crystal & symmetry & system & theory & remark & result & measured \\
\hline
Ga3Al4N3As4 & Imm2 & - & HSE06 & - & N(E) within ~0.4 eV of EF 0.077 states/eV per atom & - \\
EuZn2Sn2 & P4/nmm & (100) surface plane, 4.5-Å-thick slab & HISS & - & work function Φ 4.24 eV & - \\
KScSe2 & R-3m & (11-20) surface plane, 9.9-Å-thick slab & TASK & - & ionisation energy 4.44 eV & - \\
HfCoGe & Pnma & (100) surface plane, 12.8-Å-thick slab & HSE06 & - & calculated band gap 0.00 eV & - \\
SrCaPtAl & R3m & (11-20) surface plane, 12.9-Å-thick slab & HSE06 & - & calculated band gap 0.00 eV & - \\
Ba2Pd6GaAs & R-3m & (11-20) surface, 9.9 Å film & r²SCAN & - & work function Φ 3.79 eV & - \\
NbCo2Ni2Ag & Imm2 & - & LDA & doubtful & bulk modulus B0 248 GPa & - \\
TaW2S4Se2 & Cm & Va_S (q = 0) (site 2 of 4), 27-atom supercell, elemental reference states & rVV10 & - & ΔEf 3.23 eV & - \\
V6GeSb & Pm-3 & Si_Ge, 1 of 4 replaced & HSE06 & - & substitutional energy -0.39 eV & - \\
CrGaSe3 & Cc & Ti_Cr, 1 of 6 replaced & r2SCAN+rVV10 & - & substitutional energy -1.03 eV & - \\
TiTa5W6 & C2/m & Va_Ta (q = 0) (site 2 of 3), supercell of 24 atoms & PBEsol & - & N(E) within ~0.4 eV of EF 0.943 states/eV per atom & - \\
Zr4TiIn3 & I4/mmm & - & PBEsol & - & elastic modulus C33 150.9 GPa; elastic modulus C44 76.99 GPa; Poisson's ratio (Voigt–Reuss–Hill average) 0.299; isotropic aggregate VP 4.741 km s⁻¹; polycrystalline shear wave velocity 2.537 km s⁻¹; ΘD (elastic) 306.8 K & - \\
ordered Sr0.5Ca0.5CuAs & P-3m1 & - & AM05 & - & calculated energy of the lowest unoccupied state relative to the highest occupied state 0.000 eV & - \\
RbLi2F3 & I4/mmm & - & MS-B86bl & - & harmonic mean of the directional hole effective masses 2.331 mₑ & - \\
Mg7In2Ga2 & C2/m & Cd_In, 1 of 6 replaced & r²SCAN & - & N(E) within ~0.4 eV of EF 0.332 states/eV per atom & - \\
Rb2MgCl2I2 & I4/mmm & - & mBEEF & - & electron effective mass 0.47 mₑ & - \\
Sc4AsTe4 & C2/m & (010) surface plane, 6.0-Å-thick slab & r2SCAN+SOC & - & N(E) within ~0.2 eV of EF 0.444 states/eV per atom & - \\
BeCd3S2Te2 & R3m & (11-20) surface plane, 10.5-Å-thick slab & PBEsol & - & ionisation energy 5.43 eV & - \\
Sc2InSe & P63/mmc & Cd substituting for In, 1 in 8 & r²SCAN & - & unit cell dimension a 3.688 Å; unit-cell edge length c 15.29 Å; doped-site bond distance d_avg, averaged over the 6 nearest neighbours 3.067 Å; lattice volume change on a per-atom basis 0.043 % & - \\
SrReF6 & Fm-3m & (110) surface, 9.2 Å film & PBEsol & - & E_surf 0.53 J/m^2 & - \\
FeN2 & Pnnm & (010) surface plane, 4.6-Å-thick slab & TM & - & total magnetic moment per atom 0.45 μ_B/atom & - \\
Cu9ZnGa2 & P4/mmm & Va_Cu (q = 0) (site 2 of 4), supercell of 48 atoms & r2SCAN+D3(BJ)-ATM+SOC & - & N(E) within ~0.4 eV of EF 0.285 states/eV per atom & - \\
Li2NiIn & F-43m & (110) surface, 10.8 Å film & WC & - & work function Φ 3.84 eV & - \\
MgZrZn2 & - & (110) film, about 12 Å thick, with Hf for the outermost Mg & HSE06 & - & calculated band gap 0.00 eV & - \\
Y5Ag & P4/mmm & - & SevenNet-0 (machine-learned potential) & - & ΔHf -0.13 eV/atom & - \\
Au2Cu3InSn6 & P-3m1 & Cu_Sn (q = 0) (site 1 of 3), 36-atom supercell, elemental reference states & PBEsol & - & ΔEf 0.30 eV & - \\
Y2Si2O7 & P4_32_12 & - & SevenNet-0+D3(BJ) (machine-learned potential) & - & bulk modulus B0 149 GPa & Y2Si2O7 (γ, P21/c): bulk modulus = 112 GPa (ceramic) \\
ordered YSc0.5In0.5N2 & Pmm2 & - & PBEsol & - & ΔHf -1.35 eV/atom & - \\
Ba2Zn4Ga3Si & P-4m2 & - & r²SCAN & - & unit cell dimension a 4.455 Å; unit-cell edge length c 10.90 Å & - \\
TiIrSi & Pnma & Au_Ir, 1 of 8 replaced & r²SCAN & - & unit cell dimension a 6.293 Å; b-axis length 3.837 Å; unit-cell edge length c 7.246 Å; doped-site bond distance d_avg, averaged over the 4 nearest neighbours 2.478 Å; lattice volume change on a per-atom basis 0.867 % & - \\
Rh2NiInB & P4/mmm & In_Rh (q = 0), 30-atom supercell, elemental reference states & PBEsol & - & ΔEf 2.98 eV & - \\
Np & P4/nmm & (100) surface plane, 6.8-Å-thick slab & MS-B86bl & - & work function Φ 3.34 eV & - \\